Calculated properties

When AlGaIn6N8 [P3m1] (under uniaxial strain of -3% in the [0001] direction) is calculated with GFN1-xTB (tight binding), the mean atomic volume is 15.8 Å^3/atom.

We ran DFT-LDA on Ru (ruthenium) [Fm-3m] and found that its average DOS within approximately ±0.2 eV of the Fermi level is 1.017 states/eV per atom, its mean carrier speed at the Fermi energy is 7.135 10⁵ m/s, its Hill-averaged shear modulus GH is 216.4 GPa, its Young's modulus E in the Hill approximation is 541.5 GPa, its C11 is 552.8 GPa and its C12 is 267.4 GPa. When Ru (P63/mmc) is measured, the shear modulus is 172 GPa and the Young's modulus is 411.88 GPa.